DFT-PBE run on Al2PAs (Cm), (010) surface, 9.9 Å film finished: CBM depth below vacuum = 4.59 eV
HSE06@PBE run on ordered Ge₀.₅Si₀.₅O₂(010) surface (Pc), 21.2 Å thick layer finished: CBM depth below vacuum = 4.51 eV
DFT-PBEsol run on CsTlClBr(110) surface (P4mm), 13.7 Å thick layer finished: CBM depth below vacuum = 1.96 eV
RPBE run on ZrSnSe₄(110) surface (Imma), 5.4 Å thick layer finished: CBM depth below vacuum = 4.70 eV
DFT-PBEsol run on ordered Ga₀.₈Al₀.₂P₀.₂As₀.₈(100) surface (Imm2), 8.0 Å thick layer (remark: doubtful: the k-points may have missed a band edge, or a crossing of bands) finished: CBM depth below vacuum = 4.14 eV
DFT-PBE run on PbSiC₂(112̄0) surface (R3m), 6.8 Å thick layer finished: CBM depth below vacuum = 3.62 eV
DFT (LDA) run on ordered Mg₀.₅Hg₀.₅Te(112̄0) surface (R3m), 9.2 Å thick layer finished: CBM depth below vacuum = 4.21 eV
DFT (LDA) run on hexagonal-diamond Ge (P63/mmc), (11-20) surface, 6.0 Å film, hydrogen-capped finished: CBM depth below vacuum = 3.03 eV
PBE+D3(BJ) run on PtAsBr (P3m1), 2D form, 1L nanosheet (remark: doubtful) finished: CBM depth below vacuum = 3.90 eV
DFT-r2SCAN run on ordered Sn₀.₅Ge₀.₅Bi₂Se₄, 2D form (remark: doubtful) finished: CBM depth below vacuum = 5.73 eV
DFT-PBE run on TaNbO₅(010) surface (P2₁/m), 9.6 Å thick layer finished: CBM depth below vacuum = 4.17 eV
DFT-PBE run on PbSn₄SeTe₄(100) surface (I4mm), 9.0 Å thick layer finished: CBM depth below vacuum = 4.01 eV
r2SCAN+rVV10 run on alpha-TiCl3 (R-3), sheet, 1 layer finished: CBM depth below vacuum = 5.27 eV
HSE06@PBE run on B1 lead telluride(001) surface, 9.6 Å thick layer finished: CBM depth below vacuum = 3.53 eV [experiment: PbTe (cubic, Fm-3m): electron affinity = 4.6 eV (298 K)]
HSEsol run on K₄PtNiH₄(110) surface (P4/mmm), 11.4 Å thick layer (remark: doubtful: the step to a band edge, which was taken from another method's bands, may not hold here) finished: CBM depth below vacuum = 1.86 eV
DFT-PBEsol run on In₅GaTe₅Se, 2D form finished: CBM depth below vacuum = 4.32 eV
r2SCAN+rVV10 run on ordered WS₁.₅Se₀.₅ (Cm), 2D form, 1L nanosheet (remark: doubtful) finished: CBM depth below vacuum = 3.98 eV
SCAN run on ordered MgTe₀.₂₅Se₀.₇₅(112̄0) surface (R3m), 4.3 Å thick layer finished: CBM depth below vacuum = 3.04 eV
HSE03 run on In3GaSe4 (Pm), sheet, 1 layer (remark: doubtful) finished: CBM depth below vacuum = 4.16 eV
DFT-PBE run on c-boron nitride(110) surface, 6.4 Å thick layer finished: CBM depth below vacuum = 4.30 eV [experiment: BN (cubic, F-43m): electron affinity = -0.3 eV]
optB88-vdW run on indium antimonide (InSb), (110)-oriented surface, 11.5 Å thick layer finished: CBM depth below vacuum = 3.98 eV [experiment: electron affinity = 4.59 eV (single crystal, (110) face, photoelectric threshold minus gap)]
DFT-PBE run on brookite TiO2 (Pbca), (010) surface, 9.3 Å film finished: CBM depth below vacuum = 5.29 eV [experiment: TiO2 (rutile, P42/mnm): electron affinity = 4 eV (single crystal, derived from Au barrier height, assuming effective mass 9 m0, Au Schottky barrier)]
DFT (LDA) run on Al4P3As (R3m), (11-20) surface, 3.9 Å film finished: CBM depth below vacuum = 3.95 eV
DFT-PBE run on Ti2N2ClBr, neutral Br-on-Cl antisite in a sheet, 24-atom cell (remark: doubtful) finished: CBM depth below vacuum = 5.61 eV
DFT-PBE run on Li₂AgSb(100) surface (Cmcm), 4.0 Å thick layer finished: CBM depth below vacuum = 2.77 eV
DFT (LDA) run on CdZrCSe(112̄0) surface (P3m1), 4.0 Å thick layer finished: CBM depth below vacuum = 3.01 eV
HSE06@PBE run on ordered In₀.₅Ga₀.₅Se (R3m), 2D form, 1L nanosheet (remark: doubtful) finished: CBM depth below vacuum = 4.14 eV
MS2 run on lead(II) oxide (PbO), 2D form finished: CBM depth below vacuum = 2.18 eV
PBEsol+D3 run on aluminum arsenide (AlAs), (110)-oriented surface, 16.2 Å thick layer finished: CBM depth below vacuum = 4.33 eV [experiment: AlAs (F-43m): electron affinity = 3.5 eV (300 K)]
DFT-PBEsol run on ordered W₀.₅Mo₀.₅S₁.₅Se₀.₅ (Cm), 2D form, 1L nanosheet (remark: doubtful) finished: CBM depth below vacuum = 4.12 eV
vdW-DF-C09 run on ordered Mg₀.₅Zn₀.₅O(110) surface (P4/mmm), 10.7 Å thick layer finished: CBM depth below vacuum = 3.13 eV
DFT-PBE run on sodium chloride (NaCl), (110)-oriented surface, 4.0 Å thick layer finished: CBM depth below vacuum = 2.06 eV [experiment: NaCl (Fm-3m): electron affinity = 0.5 eV (single crystal, from Ag vacuum threshold minus Ag contact barrier, internal photoemission threshold)]